Crystal & Space group & System & Functional & Remark & Result \\
\hline
ferroelectric orthorhombic hafnium oxide & - & strontium atom occupying a hafnium lattice site complexed with a strontium atom occupying a hafnium lattice site, ground-state configuration in each charge state & HSE06 & not checked against measurements & charge-state -2 relaxation volume, Fermi level pinned to the valence band edge 29.5 Å3; Ω$_{rel}$ for q = -2 with E$_F$ at the conduction-band minimum 26.7 Å3; formation energy shift per percent of tensile biaxial (001) strain, q = -2, at E$_F$ = E$_V$ -506 meV/%; first derivative of the defect formation energy with respect to tensile strain, [100] uniaxial stress, q = -2, Fermi level pinned at the top of the valence band -76 meV/% \\
O vacancy near the interface of HfO2/SiO2 on Si(001) (model 2) & - & amorphous SiO$_2$ at its second interface with HfO$_2$ (interface 3), 0.6 Å into the SiO$_2$, site with 1 bonds to Hf and 1 to Si & TASK & one site in one model; one charge is only metastable; a nearby site is lower; a lower state of another sort isn't counted; the same calculation in HSE06 missed its lab check & energy of the +2/+1 charge transition level above the valence-band maximum of silicon -0.24 eV; energy of the +2/0 charge transition level above the valence-band maximum of silicon -0.23 eV \\
4H-silicon carbide & - & scandium atom occupying a silicon lattice site complexed with a beryllium atom occupying a silicon lattice site, 4H polytype, charge -2, spin 1/2, on the hexagonal site of Si and the quasi-cubic site of Si, about Cs symmetry, nucleus: Si with 4 C at 1.86 to 1.89 Å, 4.5 Å from the atom with the most spin, mean of 2 alike & r²SCAN on HSE06 geometries & the isotropic part lacks core polarization & isotropic hyperfine constant a(²⁹Si) -9.25 MHz; silicon-29 dipolar hyperfine coupling constant (A∥ − A$_{iso}$)/2 -1.79 MHz \\
clean (111) surface of iridium & - & band of the antisymmetric C-H stretch of CH3 bonded to Al and Ir (the lower in wavenumber of 2 such; one mode per cell) at the reacting site before the step Cl* + AlMe2* → AlMe2Cl (earlier: AlMe2Cl monomer dissociates at its bond to Cl), lateral cell size 1.0 nm² & r²SCAN+rVV10 & - & bond length averaged over the stretching bonds 1.101 Å; k$_∥$ (Cartesian, interatomic, along the bond) 28.4 eV/Å² \\
β-silicon nitride & - & magnesium atom occupying a silicon lattice site complexed with a boron atom occupying a silicon lattice site, ground-state configuration in each charge state & r2SCAN & its two charges lie on unlike sites or axes; not checked against measurements & E(-2/0) - E$_{VBM}$ 0.38 eV; pressure dependence of the (0/-2) level above E$_V$, d(E$_T$ − E$_V$)/dP -5 meV/GPa; rate of change with pressure of E$_C$ − E$_T$ for the (0/-2) level 19 meV/GPa \\
Al$_2$O$_3$ on gallium-terminated (001) GaAs & - & As atom (bonded to 3 Ga at 2.37 to 2.46 Å and 1 Mg at 2.50 Å; bonded to the added Mg; 2.2 Å into the GaAs from the interface) at a Ga dangling bond (backed by two As and one O) with Mg in place of the Ga (charge 0; at the interface) in a stack & r²SCAN ΔSCF on HSE06 geometries & atoms' shifts narrowly missed their lab check; one small model of the interface; includes a wider rearrangement of the stack; atoms move off their sites; the defect has rebonded away from its first site & E$_B$(As 3d, with defect) − E$_B$(As 3d, same atom without defect) -0.30 eV \\
calcium fluoride (CaF$_2$) & Fm$\bar{3}$m, no. 225 & fluorine self-interstitial complexed with a lanthanum atom occupying a calcium lattice site, charge 0, atom: F with 1 La at 2.42 Å, 8 F at 2.46 to 2.57 Å and 5 Ca at 2.67 to 2.80 Å, part of the defect & r²SCAN ΔSCF & such values missed their lab check, which had only other elements & F 1s core-level binding energy shift from the defect-free crystal -1.32 eV; F 1s BE shift due to initial-state effects, relative to the perfect lattice -1.04 eV; core-hole screening component of the fluorine 1s XPS chemical shift vs. the defect-free crystal -0.28 eV \\
amorphous In-Ga-Zn oxide (In:Ga:Zn = 1:3:2) & - & O atom (neighbours Ga at 1.92 Å (which has 4 O), Ga at 2.02 Å (4 O), Zn at 2.04 Å (4 O), Zn at 2.14 Å (4 O)), defect-free, quenched sample 8, 1 eV broadening, energy scale calibrated to ZnO's measured peak & r²SCAN with half a core hole & not checked against measurements; a learned potential made the glass & O K-edge absorption intensity at the top of peak 1 of 2 (as a cross section) 1.65 Mb; cross section at the 2nd of 2 maxima in the O K-edge NEXAFS 0.46 Mb \\
bare (101) surface of anatase TiO$_2$ & - & Cl atom (bonded to Ti, and to Ti of the surface; one of 3 alike) of intact adsorbed TiCl4, adsorbed at an areal density of 0.86/nm² & PBEsol ΔSCF on r²SCAN+rVV10 geometries & its lab check passed, but had no case like this & E$_B$(Cl 2p3/2) (adsorbate-free surface E$_{vac}$ = 0, calibrated to one experimental line) 203.72 eV \\
a shorted capacitor of wurtzite Al0.67Sc0.33N (0001) between Ti-ended TiN(111) electrodes & - & 8 cation planes thick, ordered alloy with zigzag chains of the rarer cation, rock-salt TiN strained to fit the film, abrupt single-domain model, with W in place of the metal of the electrode's first plane at its top interface, polarized toward the top interface, planes counted from the interface that the polarization points away from & r²SCAN+rVV10 & not checked against measurements; the electrode is strained by up to 5.6%; an electrode reconstructed & layer-resolved density of states at E$_F$ for cation layer 1 0.092 per eV per cation; layer-resolved density of states at E$_F$ for cation layer 2 0.010 per eV per cation; layer-resolved density of states at E$_F$ for cation layer 3 0.0014 per eV per cation; layer-resolved density of states at E$_F$ for cation layer 4 0.00018 per eV per cation; layer-resolved density of states at E$_F$ for cation layer 5 0.00026 per eV per cation; layer-resolved density of states at E$_F$ for cation layer 6 0.0011 per eV per cation \\
ZrSiO4 & I41/amd & Al on Si's site next to Al on Si's site, charge -1, spin 1/2, about Cs symmetry, nucleus: O with 1 Si at 1.63 Å and 2 Zr at 2.13 to 2.32 Å, 2.79 Å from the atom with the most spin, mean of 2 alike & r²SCAN on HSE06 geometries & this charge is never the stable one; in a test radical the isotropic part was over 25% off the all-electron value & ¹⁷O hyperfine coupling (A$_{xx}$ + A$_{yy}$ + A$_{zz}$)/3 -5.86 MHz; ¹⁷O anisotropic HFCC A$_{aniso}$ (A∥ = A$_{iso}$ + 2A_aniso) -6.40 MHz \\
CH$_2$N on Mo$_3$Si(110) with Si termination and an N precoverage of 11.8 per nm² & - & simulation cell of 1.35 nm² in the surface plane & rev-vdW-DF2 & the surface itself rearranges; the layer rearranges into a higher form than its reference, and a lower one may exist; the layer has a lower arrangement that the search missed; may include a further rebuilding of the surface & shortest N-Si distance (adsorbate N, surface Si) 1.72 Å; largest C-H bond length inside the adsorbate 1.11 Å; d(C–N) in the adsorbate 1.27 Å \\
Si2N2O & Cmc21 & C on N's site next to P on Si's site, charge +1, spin 1/2, about C1 symmetry, nucleus: C with 1 P at 1.73 Å and 2 Si at 1.83 to 1.84 Å, part of the defect and with the most spin & r²SCAN on HSE06 geometries & in a test radical the isotropic part was over 25% off the all-electron value & carbon-13 contact hyperfine coupling 118 MHz; axial component b of the carbon-13 hyperfine tensor (A∥ = a + 2b) 68.3 MHz \\
Cl in place of Mo at the coincidence heterointerface of tetragonal MoSi$_2$(110) and pure Ru(0001) & - & 1 solute per 1.24 nm², 7:19 surface unit cell match, twist angle 4.2°, Ru strain 1.6% and 1.3% & RPBE & the same calculation in r2SCAN missed its lab check; an idealized interface, with no sites tried inside the Ru; the conductor would break within itself first & change in Griffith work of interfacial separation per solute atom (Rice-Wang, negative if embrittling), solute on the ruthenium fracture surface -4.17 eV \\
oxygen interstitial (O_i) in the vicinity of the SiO$_2$–4H-SiC(11$\bar{2}$0) interface & - & 1.7 Å into the 4H-SiC from interface 2, bonded to 3 Si at charge +2, bonded to 1 C + 1 Si at charge -2 & HSE06 & one site in one model; includes a wider rearrangement of the stack; this method missed its lab check & effective correlation energy U for defect charge q = -1 -0.21 eV \\
amorphous Ga-Zn mixed oxide with a molar Ga-to-Zn ratio of 5:1 & - & O atom (of a hydroxyl; neighbours Ga at 1.91 Å (which has 4 O), Ga at 1.94 Å (5 O); H at 0.970 Å; 0.97 Å from the defect) at interstitial H (charge +1; as a hydroxyl; nearest metals Ga at 2.4 Å, Ga at 2.5 Å, Ga at 2.9 Å, Ga at 3.0 Å and Ga at 3.0 Å) & r2SCAN & not checked against measurements; a learned potential made the glass; without the cell's charged background, about 0.2 eV higher per unit of positive charge; with the core hole its sign may differ & ΔE$_B$(O 1s, initial state) with respect to the pristine-film O average 1.05 eV; O 1s BE shift (initial state only, same atom, defective minus pristine) 1.27 eV \\